Calculated properties

compound, case, functional, result
first intermediate in the aqueous cleavage of the Si-N bond of Si(OH)2F-NHSiH3 (a cluster model of silicon nitride) by F⁻, "3 further explicit waters, etchant at 1 mol/L, associative path; at this point: adduct", ωB97M-V/SMD//B3LYP-D4, Si(central)–N(leaving) Wiberg index 0.75; q_IAO(central Si) 1.90 e; IAO partial charge of the leaving nitrogen atom -1.19 e
intermediate in the aqueous cleavage of the Si-N bond of SiH3-NHSiH3 (a cluster model of hydrogen-rich nitride or polysilazane) by HF2⁻, "3 further explicit waters, etchant at 1 mol/L, associative path; at this point: adduct", ωB97M-V/SMD//B3LYP-D4, Si(central)–N(leaving) Wiberg index 0.36; q_IAO(central Si) 1.04 e; IAO partial charge of the leaving nitrogen atom -0.96 e; new-bond Si–F Wiberg index 0.47